Calculated properties

crystal & space group & case & theory & remark & theoretical band gap [eV] & measured \\
\hline
Mg3CdB8 & P6/mmm & - & OFR2 & - & 0.0 & - \\
VTe₄ & P4/mcc, no. 124 & - & HISS+SOC & - & 0.0 & - \\
Nb2W2Mo & Fmm2 & (110) surface, 5.2 Å film & AM05 & - & 0.0 & - \\
RbWBr₆ & R3̄m, no. 166 & - & GGA-PBEsol & doubtful: a missing or small moment may come from starting with too little spin, or none & 0.0 & - \\
(100) In₂BSb₃ surface & I4̄m2, no. 119 & 4.2 Å film & HSEsol & - & 0.6 & - \\
(100) LuCo₂Ge₂ surface & I4/mmm, no. 139 & 5.8 Å film & r²SCAN & - & 0.0 & - \\
LaYSi₂ & Amm2, no. 38 & - & GGA-PBEsol & - & 0.0 & - \\
Y5Ir4Ni & P4/mmm & (110) surface, 7.1 Å film & HSE & - & 0.0 & - \\
ordered BaMgAl₀.₇₅Ga₀.₂₅ & I4mm, no. 107 & - & GGA-PBEsol & - & 0.0 & - \\
(100) SrRh₂Ga₂ surface & I4/mmm, no. 139 & 8.6 Å film & HSE & - & 0.0 & - \\
(110) Sc₃Ru₂Al surface & P4/mmm, no. 123 & 4.6 Å film & r²SCAN+SOC & - & 0.0 & - \\
HfTa5W6 & Immm & (001) surface, 13.7 Å film & r²SCAN & - & 0.0 & - \\
(101̄0) CePd₂In surface & P6₃/mmc, no. 194 & 4.0 Å film & r²SCAN & - & 0.0 & bulk CePd2In (P63/mmc): band gap = 0 eV (a metal, no gap) \\
(110) MgHfZn₂ surface & Fm3̄m, no. 225 & 4.6 Å film & SOGGA & - & 0.0 & - \\
(101) TaV₂W₃ surface & P4/mmm, no. 123 & 11.8 Å film & GGA-PBEsol & - & 0.0 & - \\
RuTlF6 & R-3m & (11-20) surface, 3.8 Å film & GGA-PBEsol & - & 1.0 & - \\
(101̄0) Nb₂PdAl₃ surface & P6₃/mmc, no. 194 & 4.5 Å film & vdW-DF-C09 & - & 0.0 & - \\
(110) magnesium boron nitride surface & P4/mmm, no. 123 & 8.7 Å film & HISS & - & 2.1 & - \\
(110) CuGeNO surface & Pmc2₁, no. 26 & 8.4 Å film & TASK & - & 0.0 & - \\
Zr₂TiZn₃ & - & (101)-oriented slab, about 12 Å thick ({310} on the underlying cubic axes) & PBEsol+DMFT & - & 0.0 & - \\
Mg3Rh2NiIn3 & P-62m & (10-10) surface, 6.5 Å film & HSE & - & 0.0 & - \\
(010) ordered GaP₀.₂Sb₀.₈ surface & Imm2, no. 44 & 10.6 Å film & MGGAC & - & 1.1 & - \\
Cu2GeSeTe2 & Imm2 & (010) surface, 12.3 Å film & GGA-PBEsol & - & 0.0 & - \\
(001) Ta₆WMo₅ surface & Immm, no. 71 & 13.5 Å film & HSE & - & 0.0 & - \\